Calculated properties

At the HISS level, a Pt<sub>Ge</sub> center in GeSb<sub>2</sub>Te<sub>4</sub> (R3m) (1 in every 4 substituted) shows a computed gap between filled and empty levels of 0.128 eV.

At the r2SCAN+rVV10 level, a V<sub>Pb</sub> (q = 0) center (next to 7 F) in Pb<sub>7</sub>F<sub>12</sub>Cl<sub>2</sub> (P-6) (periodic cell with 42 atoms) shows a computed gap between filled and empty levels of 1.604 eV.

According to DFT-LDA, a Hg<sub>Al</sub> center in RuAl<sub>2</sub> (I4/mmm) (Hg doping level: 5.56%) has a computed gap between filled and empty levels of 0.000 eV.

According to DFT-LDA, a Ga<sub>P</sub> (q = 0) center (site 1 of 4) in Ga<sub>5</sub>Al<sub>2</sub>P<sub>4</sub>Sb<sub>3</sub> (Cm) (periodic cell with 42 atoms) has a computed gap between filled and empty levels of 0.000 eV.

At the GGA-PBEsol level, a P<sub>N</sub> center (site 2 of 2) in Y<sub>5</sub>ScN<sub>6</sub> (C2/m) (1 in every 24 substituted) shows a computed gap between filled and empty levels of 0.000 eV.

At the HSE level, a C<sub>O</sub> center (3-fold site) in GdTaO<sub>4</sub> (P2/c) (C doping level: 12.5%) shows a computed gap between filled and empty levels of 2.090 eV, a net spin moment of the cell of 16 μB and a largest spin moment on one atom of 6.968 μB.

According to DFT-LDA, a Zn<sub>In</sub> center (site 6 of 7) in In<sub>7</sub>P<sub>5</sub>Sb<sub>2</sub> (Cm) (1 in every 21 substituted) has a computed gap between filled and empty levels of 0.000 eV.

According to GLLB-SC, a Sb<sub>Ga</sub> center in zinc-blende GaN (F-43m) (1 in every 16 substituted) has a computed gap between filled and empty levels of 1.452 eV.

At the HSE level, a neutral P-on-Ga antisite (site 3 of 3) in In3Ga3P2As4 (P3m1) (48-atom cell) shows a computed gap between filled and empty levels of 0.000 eV.

At the DFT-LDA level, a Ti<sub>Nb</sub> (q = 0) center in SrTi<sub>2</sub>Nb<sub>2</sub>O<sub>6</sub> (P4/mmm) (periodic cell with 44 atoms) shows a computed gap between filled and empty levels of 0.000 eV.

According to HSEsol, a V<sub>Al</sub> (q = 0) center (site 5 of 6) in GaAl<sub>6</sub>N<sub>3</sub>P<sub>4</sub> (R3m) (periodic cell with 42 atoms) has a computed gap between filled and empty levels of 0.000 eV and a largest spin moment on one atom of 0.139 μB.

According to GGA-PBEsol, a V<sub>Hg</sub> (q = 0) center (site 4 of 5) in Be<sub>2</sub>Hg<sub>5</sub>Te<sub>7</sub> (Cm) (periodic cell with 42 atoms) has a computed gap between filled and empty levels of 0.000 eV.

At the r²SCAN level, a neutral Ge vacancy in Sn2GeSi5 (Cmm2) (32-atom cell) (remark: doubtful: the moment doesn't fit the electron count, so bands are partly filled on this k-mesh) shows a computed gap between filled and empty levels of 0.000 eV.

At the HSE level, a Si<sub>S</sub> center in orthorhombic GeS (Si doping level: 6.25%) shows a computed gap between filled and empty levels of 0.662 eV.

According to DD-r2SCANH, Cl substituting for O in Na2Ba2UO2S4 (P-1) (1 in 6) has a computed gap between filled and empty levels of 3.001 eV, a net spin moment of the cell of 1 μB and a largest spin moment on one atom of 0.885 μB.

At the DFT-LDA level, a Bi<sub>Sn</sub> center in Sn<sub>3</sub>PtS<sub>7</sub>Te (R3m) (1 in every 6 substituted) shows a computed gap between filled and empty levels of 0.000 eV.